Simulation summary

formula	system	theory	remark	change in ideal tensile strength relative to the clean grain boundary [%]
W segregated to a substitutional site at the Σ5 (210)[001] STGB in fcc Cu	boundary decorated with one W atom per 0.14 nm², elongated along its normal at 0 K with the cross-section held fixed, bicrystal cell of 30 sites, smallest width 3.6 Å, interboundary distance 12 Å	DFT (PBEsol)	not checked against measurements; too small to tell from the scatter between runs	7.4